DFT results

According to ωB97X-D3(BJ), gaseous POCl (name: chlorooxophosphorus) has a distance between P and O of 1.458 Å, a distance between P and Cl of 2.056 Å and a θ(Cl–P–O) of 110 degrees. At the B3LYP-D4/C-PCM level, the first transition state in the aqueous cleavage of the P-O bond of PO(OH)2-OPO(OH)2 (a cluster model of phosphosilicate glass) by HF with H3O⁺ (3 further explicit waters, etchant at 1 mol/L, its parts already together, associative path; at this point: P-F forms and 3 H transfers) shows a P–O distance to the leaving group of 1.708 Å, an unsigned wavenumber of the imaginary mode of 499 cm^-1, a d(P–F) of the forming bond of 1.824 Å and an angle between the incoming and leaving groups at the reaction center of 170 degrees. At the B3LYP-D4/C-PCM level, PO(OH)2-OSi(OH)3(aq) (dash indicates the target bond, before onset of attack) shows a P–O distance to the leaving group of 1.571 Å. According to ωB97X-D3(BJ), gaseous POI⁻ (doublet, anion of: iodooxophosphorus) has a distance between P and O of 1.504 Å, a distance between P and I of 2.677 Å and a θ(I–P–O) of 108 degrees. At the ωB97X-D3(BJ) level, gaseous PO2Br (name: bromodioxophosphorus) shows a distance from the phosphorus centre to a ligand oxygen atom of 1.449 Å, a distance between P and Br of 2.136 Å, a θ(Br–P–O) of 113 degrees and a ∠O–P–O of 134 degrees.